{"formula": "hydroxylated m-HfO2(001) slab with 7.6 bridge-bonded OH per nm² of surface", "case": "O atom (bonded to H and C; donating an H bond to O) of intact adsorbed HCOOH, coverage 0.95 per nm²", "xc": "r2SCAN ΔSCF on r2SCAN+rVV10 geometries", "remark": "not checked against measurements; at best metastable, as a reacted form is lower", "O 1s core-level shift with respect to the O atom bound to H and C in gaseous HCOOH [eV]": -1.62, "initial-state term of the O 1s core-level binding-energy shift relative to O with H and C neighbours in gaseous HCOOH [eV]": 0.12, "final-state term of the O 1s core-level binding energy shift relative to the free HCOOH molecule, O bonded to H and C [eV]": -1.74}
{"formula": "bare Cu(100)", "case": "O atom (in OH; bonded to H, and to 4 Cu of the surface) of the adsorbed product of the step H2O → OH* + H* (H2O dissociates at a bond to H), coverage 0.99 per nm²", "xc": "r2SCAN ΔSCF on r2SCAN+rVV10 geometries", "remark": "not checked against measurements; the product may have lower forms", "O 1s BE shift from O with 2 bonded H neighbors in H2O vapor (WF of the adsorbate-free surface added) [eV]": -3.91, "oxygen 1s chemical shift (initial-state part, relative to oxygen bonded to 2 H in H2O vapour, after adding the work function of the surface without adsorbates) [eV]": 1.22, "final-state (FS) term of the O 1s CLS (ref. O bound to 2 H in H2O gas, adsorbate-free surface WF added) [eV]": -5.13}
{"formula": "hydroxylated hexagonal La2O3(0001), with 10.0 OH per nm²", "case": "surface O atom (bonded to 2 H and 2 La; donating 2 H bonds to O; 0.3 Å above the adsorbate-free surface's top heavy atom) beside reacted HBr (split into Br (on La) and H (on O)), coverage 0.83 per nm²", "xc": "PBEsol ΔSCF on r2SCAN+rVV10 geometries", "remark": "its lab check passed, but had no case like this; one of several forms of this termination; the surface is metastable, as it has a lower form; the substrate's O line converged slowly; other products may be lower; a little less sure, as it converged slowly", "ΔEB(O 1s) relative to the substrate line [eV]": 3.75}
{"formula": "amorphous multicomponent oxide with In, Ga and Zn cations in a mole ratio of 1:3:6", "case": "O atom (of those within 4 Å) whose 1s level changes most at an O vacancy holding one H (charge -1; with two electrons trapped on metals)", "xc": "HSE06 ΔSCF on r2SCAN geometries", "remark": "not checked against measurements; a learned potential made the glass; without the cell's charged background, about 0.2 eV higher per unit of positive charge; some sites may ionize in a larger cell; some sites aren't minima in HSE06; some sites include a lasting rearrangement of the glass; most sites are probably less stable than at charge +1", "avg. ΔBE(O 1s) (31 sites, vs. mean O BE of the defect-free film) [eV]": -0.49, "O 1s chemical shift with respect to the average O 1s binding energy in the defect-free film, lowest of 31 sites [eV]": -1.39, "O 1s chemical shift with respect to the average O 1s binding energy in the defect-free film, highest of 31 sites [eV]": 0.20, "O 1s XPS binding energy shift from the oxygen average of the defect-free film, mean of the 4 sites coordinated to 2 Ga and 1 Zn [eV]": 0.03, "O 1s XPS binding energy shift from the oxygen average of the defect-free film, mean of the 6 sites coordinated to 1 Ga and 2 Zn [eV]": -0.50, "O 1s XPS binding energy shift from the oxygen average of the defect-free film, mean of the 3 sites coordinated to 1 Ga and 3 Zn [eV]": -0.26}
{"formula": "amorphous multicomponent oxide with In, Ga and Zn cations in a mole ratio of 3:1:2", "case": "O atom (of a hydroxyl; neighbours Ga at 1.92 Å (which has 4 O), Zn at 2.21 Å (3 O), In at 2.23 Å (6 O); H at 1.007 Å; 1.01 Å from the defect) at interstitial H (charge -1; as a hydroxyl; nearest metals Ga at 2.3 Å, Zn at 2.6 Å, In at 2.7 Å, Ga at 2.8 Å and In at 2.8 Å)", "xc": "r2SCAN ΔSCF", "remark": "a learned potential made the glass; it may ionize in a larger cell; metals trap two of the electrons, and in HSE06 such forms are almost never as stable as charge +1; without the cell's charged background, about 0.2 eV higher per unit of positive charge", "O 1s core-level binding energy shift relative to the O average in the defect-free film [eV]": 1.75}
{"formula": "Al2O3/GaN(0001)", "case": "O atom (bonded to 2 Al at 1.85 to 1.90 Å and 1 Ga at 1.92 Å; 4.5 Å from the defect's centre; 0.8 Å into the amorphous Al2O3 from the interface at the Ga face (0001) of GaN) at an N vacancy (charge +1; 1.5 Å into the GaN from the interface at the Ga face (0001) of GaN) in a stack", "xc": "PBEsol ΔSCF on HSE06 geometries", "remark": "atoms' shifts narrowly missed their lab check; one small model of the interface; the glass has partly ordered; includes a wider rearrangement of the stack; atoms move off their sites", "defect-induced shift in the O 1s binding energy of the same atom [eV]": 0.09, "initial-state part of the defect-induced O 1s BE shift (same atom, with vs. without the defect) [eV]": 0.13, "final-state relaxation contribution to the O 1s BE shift vs. the same atom with no defect [eV]": -0.04}
{"formula": "α-cristobalite SiO2(101) surface with 4.9 single silanol groups per nm²", "case": "O atom (in C4H12NO3Si; bonded to O and Si) of the adsorbed product of the step O-SiH2(NHtBu)* + O3 → O-SiH(NHtBu)(OOOH)* (earlier: SiH2(NHtBu)2 binds at O-H and loses NHtBu as tBuNH2), coverage 0.61 per nm²", "xc": "PBEsol ΔSCF on r2SCAN+rVV10 geometries", "remark": "not checked against measurements; the product may have lower forms; less sure, as electrons probably drifted into a level that the hole pulls down", "O 1s core-level shift (CLS) from O bonded to O in the free O3 molecule [eV]": -3.01}
{"formula": "In2O3 (amorphous)", "case": "O atom (of a hydroxyl; neighbours In at 2.24 Å (which has 5 O), In at 2.33 Å (6 O), In at 2.34 Å (6 O); H at 0.971 Å; 0.97 Å from the defect) at interstitial H (charge -1; as a hydroxyl; nearest metals In at 2.5 Å, In at 2.6 Å, In at 2.6 Å, In at 2.7 Å and In at 3.0 Å)", "xc": "LAK ΔSCF on r2SCAN geometries", "remark": "a learned potential made the glass; it may ionize in a larger cell; metals trap two of the electrons, and in HSE06 such forms are almost never as stable as charge +1; includes a lasting rearrangement of the glass; without the cell's charged background, about 0.2 eV higher per unit of positive charge", "O 1s core-level binding energy shift relative to the O average in the defect-free film [eV]": 1.78}
{"formula": "amorphous In-Zn-O with In:Zn = 1:3", "case": "O atom (neighbours Zn at 1.87 Å (which has 4 O), Zn at 1.88 Å (4 O), Zn at 1.93 Å (4 O); 2.94 Å from the defect) at an O vacancy (charge 0; the missing O was bonded to 2 In and 1 Zn; nearest metals In at 2.0 Å, In at 2.1 Å, Zn at 2.6 Å, Zn at 2.8 Å and Zn at 3.4 Å)", "xc": "LAK ΔSCF on r2SCAN geometries", "remark": "not checked against measurements; a learned potential made the glass; it may ionize in a larger cell", "O 1s core-level binding energy shift relative to the O average in the defect-free film [eV]": -0.46}
{"formula": "amorphous multicomponent oxide with In, Ga and Zn cations in a mole ratio of 2:3:1", "case": "O atom (neighbours In at 2.08 Å (which has 5 O), In at 2.08 Å (6 O), Zn at 2.15 Å (5 O), In at 2.50 Å (5 O); 3.76 Å from the defect) at an O vacancy (charge 0; the missing O was bonded to 3 In and 1 Ga; nearest metals In at 1.7 Å, In at 2.3 Å, Ga at 2.5 Å, Ga at 2.8 Å and In at 2.8 Å)", "xc": "LAK ΔSCF on r2SCAN geometries", "remark": "not checked against measurements; a learned potential made the glass", "O 1s core-level binding energy shift relative to the O average in the defect-free film [eV]": -0.95}
{"formula": "amorphous In-Ga-O with In:Ga = 1:2", "case": "O atom (neighbours Ga at 1.83 Å (which has 4 O), In at 2.04 Å (5 O), In at 2.12 Å (5 O); 2.56 Å from the defect) at interstitial H (charge -1; as H on metal; nearest metals Ga at 1.7 Å, In at 1.9 Å, Ga at 3.1 Å, Ga at 3.2 Å and In at 3.2 Å)", "xc": "LAK ΔSCF on r2SCAN geometries", "remark": "not checked against measurements; a learned potential made the glass; usually not the lowest form at this charge; includes a lasting rearrangement of the glass; without the cell's charged background, about 0.2 eV higher per unit of positive charge", "O 1s core-level binding energy shift relative to the O average in the defect-free film [eV]": -0.02}
{"formula": "amorphous Al2O3 with 7.2 OH groups/nm²", "case": "O atom (in a molecule with no bond to the surface; bonded to C; one of 3 alike) of intact adsorbed tricarbonyl(1,3-cyclohexadiene)ruthenium, coverage 0.90 per nm²", "xc": "HSE06 ΔSCF on r2SCAN+rVV10 geometries", "remark": "not checked against measurements; one small patch, and a learned potential made the glass; the surface is metastable, as it has a lower form", "core-level O 1s binding-energy shift (relative to O bonded to C in gaseous Ru(chd)(CO)3) [eV]": -0.27}
{"formula": "amorphous InGaZn4O7 with an amorphous Al2O3 overlayer", "case": "O atom (bonded to 1 Al at 1.72 Å and 2 Zn at 1.89 to 1.90 Å; bonded to the added Zn; 0.3 Å into the amorphous InGaZn4O7 from the interface) at Zn on Al's site (charge -1; 0.2 Å into the amorphous InGaZn4O7 from the interface) in a stack", "xc": "HSE06 ΔSCF", "remark": "atoms' shifts narrowly missed their lab check; one small model of the interface", "defect-induced shift in the O 1s binding energy of the same atom [eV]": -0.99}
{"formula": "orthorhombic-phase (100) Hf0.5Zr0.5O2 on top of a-SiO2", "case": "O atom (bonded to 1 H at 0.98 Å, 1 Si at 1.67 Å and 1 Hf at 2.35 Å; bonded to the added H; 0.5 Å into the amorphous SiO2 from the interface) at an O vacancy with added 2 H (charge +4; 0.7 Å into the amorphous SiO2 from the interface) in a stack", "xc": "PBEsol ΔSCF on HSE06 geometries", "remark": "atoms' shifts narrowly missed their lab check; one small model of the interface; the alloy is an ordered stand-in; the passivant doesn't stay bonded at the defect; includes this model's interface dipole", "ΔBE O 1s vs. the mean reference line in pristine orthorhombic Hf0.5Zr0.5O2 [eV]": 3.44, "ground-state part of the O 1s core-level binding-energy shift vs. the average line in pristine orthorhombic Hf0.5Zr0.5O2 [eV]": 2.14, "final-state relaxation contribution to the O 1s binding energy shift relative to the average for atoms inside pristine orthorhombic Hf0.5Zr0.5O2 [eV]": 1.30}
{"formula": "amorphous Ga-Zn oxide (Ga:Zn = 5:1)", "case": "O atom (neighbours Ga at 1.84 Å (which has 4 O), Ga at 1.95 Å (4 O), Ga at 2.09 Å (4 O); 1.99 Å from the defect) at an O vacancy (charge +2; the missing O was bonded to 3 Ga; nearest metals Ga at 1.7 Å, Ga at 2.4 Å, Ga at 2.7 Å, Ga at 2.9 Å and Ga at 3.2 Å)", "xc": "LAK ΔSCF on r2SCAN geometries", "remark": "not checked against measurements; a learned potential made the glass; without the cell's charged background, about 0.2 eV higher per unit of positive charge", "O 1s core-level binding energy shift relative to the O average in the defect-free film [eV]": 0.56}
{"formula": "amorphous In-Ga-Zn oxide (In:Ga:Zn = 3:2:1)", "case": "O atom (neighbours Ga at 1.87 Å (which has 4 O), Zn at 1.95 Å (4 O), In at 2.07 Å (4 O); 3.2 Å from the defect) at an O vacancy (charge +2; the missing O was bonded to 1 In and 2 Ga; nearest metals In at 1.9 Å, Ga at 2.2 Å, Ga at 2.7 Å, Ga at 3.4 Å and Ga at 3.5 Å)", "xc": "HSE06 ΔSCF on r2SCAN geometries", "remark": "not checked against measurements; a learned potential made the glass; includes a lasting rearrangement of the glass; without the cell's charged background, about 0.2 eV higher per unit of positive charge", "O 1s core-level binding energy shift relative to the O average in the defect-free film [eV]": 0.55}